Simulation summary

Compound & System & Method & Remark & Result \\
\hline
bare Si(100), with buckled dimers (p(2×2)) & N atom (in C3H10NSi; bonded to H and Si, and to Si of the surface) of reacted SiMe3(NHSiMe3) (split into C3H9Si (on Si) and C3H10NSi (on Si)), coverage 0.85 per nm² & r2SCAN ΔSCF on r2SCAN+rVV10 geometries & its lab check passed, but had no case like this; other products may be lower & core-level N 1s binding energy (from the vacuum level of the adsorbate-free surface, calibrated to one measured line) 402.45 eV \\
SiO₂(101) (α-cristobalite, single SiOH: 4.9 nm⁻²) & N atom (in C6H19AlN3; bonded to 2 C and Al) of reacted Al(NMe2)3 (turned into C6H19AlN3 (with H from the slab, on O)), surface coverage 0.61 nm⁻² & r2SCAN ΔSCF on r2SCAN+rVV10 geometries & its lab check passed, but had no case like this; other products may be lower & core-level N 1s binding energy (from the vacuum level of the adsorbate-free surface, calibrated to one measured line) 403.26 eV \\
bare (111)-oriented aluminum surface & N atom (bonded to 2 C and Si, and to Al of the surface) of intact adsorbed SiMe3(NMe2), surface coverage 0.91 nm⁻² & r2SCAN ΔSCF on r2SCAN+rVV10 geometries & its lab check passed, but had no case like this; the hole is probably overscreened in this small cell & core-level N 1s binding energy (from the Fermi level, calibrated to one measured line) 400.14 eV \\
hydroxylated monoclinic HfO2(-111), with 2.3 terminal OH and 2.3 bridging OH per nm² & N atom (in C6H17HfN2O; bonded to 2 C and Hf) of the adsorbed product of the step O-Hf(NEtMe)3* + H2O → O-Hf(NEtMe)2(OH)* + HNEtMe (earlier: Hf(NEtMe)4 binds at O-H and loses NEtMe as HNEtMe), coverage 0.76 per nm² & HSE06 ΔSCF on r2SCAN+rVV10 geometries & its lab check passed, but had no case like this; the product may have lower forms & core-level N 1s binding energy (from the vacuum level of the adsorbate-free surface, calibrated to one measured line) 402.68 eV \\
bare Ru(0001) & N atom (bonded to Ru of the surface) of reacted NF3 (split into N (on Ru) and 3 × F (on Ru)), coverage 0.99 per nm² & RPBE ΔSCF on r2SCAN+rVV10 geometries & its lab check passed, but had no case like this; other products may be lower & core-level N 1s binding energy (from the Fermi level, calibrated to one measured line) 396.87 eV \\
clean (101̄0) surface of GaN & surface N atom (bonded to 3 Ga, and to Hf of the adsorbate; level with the adsorbate-free surface's top heavy atom) beside the adsorbed product of the step Hf(NMe2)4 → Hf(NMe2)3* + NMe2*, surface coverage 1.01 nm⁻² & HSE06 ΔSCF on r2SCAN+rVV10 geometries & its lab check passed, but had no case like this; the product may have lower forms & core-level N 1s binding energy (from the vacuum level of the adsorbate-free surface, calibrated to one measured line) 401.51 eV; core-level N 1s binding-energy shift (relative to the substrate's own line) -0.27 eV \\
amorphous Al₂O₃ surface at a coverage of 7.2 OH per nm² & N atom (in NH2; bonded to 2 H, and to O of the surface; accepting an H bond from O) of reacted NH (turned into NH2 (with H from the slab, on O)), surface coverage 0.90 nm⁻² & r2SCAN ΔSCF on r2SCAN+rVV10 geometries & one small patch, and a learned potential made the glass; the surface is metastable, as it has a lower form; other products may be lower & core-level N 1s binding energy (from the vacuum level of the adsorbate-free surface, calibrated to one measured line) 405.97 eV \\
amorphous Si₃N₄ bearing 4.3 NH₂ groups and 4.3 NH groups per square nanometer & surface N atom (bonded to H and 2 Si; donating an H bond to N; 2.2 Å below the surface's top heavy atom; one of 5 alike) & PBEsol ΔSCF on r2SCAN+rVV10 geometries & its lab check passed, but had no case like this; one small patch, and a learned potential made the glass; the surface is metastable, as it has a lower form & core-level N 1s binding energy (from the vacuum level, calibrated to one measured line) 401.47 eV; core-level N 1s binding-energy shift (relative to the substrate's own line) 0.30 eV \\
AlN(101̄0) with 1 ML of OH on Al and 1 ML of H on N (1 ML = one per top-layer atom of that element) & - & HSE06 ΔSCF on r2SCAN+rVV10 geometries & its lab check passed, but had no case like this; the surface is metastable, as it has a lower form & core-level N 1s binding energy (interior line, about 6 Å deep, from the vacuum level, calibrated to one measured line) 401.89 eV \\
NH-terminated TiN(111) (1 ML of NH on the sites of the next N layer) & surface N atom (bonded to 3 Ti, and to Ti of the adsorbate; level with the adsorbate-free surface's top heavy atom) beside the adsorbed product of the step N-H* + TiCl4 → N-TiCl3* + HCl, surface coverage 1.08 nm⁻² & PBEsol ΔSCF on r2SCAN+rVV10 geometries & its lab check passed, but had no case like this; an idealized termination; the product may have lower forms & core-level N 1s binding energy (from the Fermi level, calibrated to one measured line) 396.29 eV; core-level N 1s binding-energy shift (relative to the substrate's own line) -1.14 eV \\
nitrided SiO₂ layer on (001)-oriented Si & N atom (bonded to 1 H at 1.01 Å and 2 Si at 1.70 to 1.71 Å; 1.9 Å into the amorphous SiO2 from the interface) in a stack & r2SCAN ΔSCF on HSE06 geometries & atoms' shifts narrowly missed their lab check; one small model of the interface & core-level N 1s binding energy (from the valence band maximum of Si, calibrated to one measured line) 398.03 eV \\
adsorbate-free cubic-phase TaN(100) with structural distortion & surface N atom (bonded to H and Ta; 1.7 Å above the adsorbate-free surface's top heavy atom) beside reacted H2O (split into OH (on Ta) and H (on N)), surface coverage 0.65 nm⁻² & r2SCAN ΔSCF on r2SCAN+rVV10 geometries & its lab check passed, but had no case like this; the thin slab distorts; the surface is metastable, as it has a lower form; the slab is probably too thin, so it may be 0.4 eV off; other products may be lower & core-level N 1s binding energy (from the Fermi level, calibrated to one measured line) 396.89 eV; core-level N 1s binding-energy shift (relative to the substrate's own line) -1.53 eV; initial-state part of the N 1s shift (relative to the substrate's own line) -2.15 eV; final-state (screening) part of the N 1s shift (relative to the substrate's own line) 0.62 eV \\